Computed values

| crystal | case | method | transition-state interatomic distance of the Sb–Si bond made in the reaction [Å] | transition-state interatomic distance of the H–Si bond made in the reaction [Å] | transition-state interatomic distance of the Sb–H bond broken in the reaction [Å] | lower bound on ν_imag at the transition state [1/cm] |
|---|---|---|---|---|---|---|
| clean (001) surface of silicon with 2×1 periodicity | reaction SbH3(g) → SbH2* + H* (dissociative adsorption) at neighbouring atoms of two dimers in one row (bare Si and bare Si), in-plane supercell area 2.36 nm² | r2SCAN+rVV10 | 3.03 | 1.95 | 1.90 | 216 |